DFT results

| compound | case | theory | remark | core-level C 1s binding-energy shift (relative to C bonded to 3 H and N in gaseous Me2NNH2, a mean over 2 such atoms) [eV] |
|---|---|---|---|---|
| α-cristobalite SiO2(101) with 4.9 single silanols per nm² | C atom (in C8H23HfN4; bonded to 3 H and N; C-N 1.45 Å; one of 2 alike) of the adsorbed product of the step O-Hf(NEtMe)3* + Me2NNH2 → O-Hf(NEtMe)2(NHNMe2)* + HNEtMe (earlier: Hf(NEtMe)4 binds at O-H and loses NEtMe as HNEtMe), coverage 0.61 per nm² | HSE06 ΔSCF on r²SCAN+rVV10 geometries | not checked against measurements; the product may have lower forms | -0.72 |